DFT results

With r2SCAN, we obtain for a (0001) slab of hexagonal Sc5Sb3S (P63/mcm) a workfunction of 3.07 eV.
With rev-vdW-DF2, we obtain for orthorhombic zirconium pentatelluride (Cmcm) a ρ_calc of 6.02 g cm⁻³, an energy above the lowest-energy combination of other phases of -6 meV per atom and a DOS at E_F of 0.05 per eV per atom. When it is measured, the density is 6.079 g/cm³ (298 K, pycnometry).
Calculations on a (1 0 1) slab of tetragonal Zr5Si4 (P41212) with r2SCAN yield a surface energy σ of 1.89 J/m2.
With r2SCAN, we obtain for a Na interstitial in rhombohedral ScWN3 (R3c) (remark: may include the filling of a band) a Na binding energy (one added atom) of -2.04 eV and an intercalation voltage for one added Na atom of -2.04 V.